| Crystal | Space group | System | Theory | Electronic density of states near the Fermi level (within about 0.4 eV) [states/eV per atom] |
|---|---|---|---|---|
| GeSi2C2Sn | I-4m2 | Bi substituting for Sn, 1 in 5 | AM05 | 0.186 |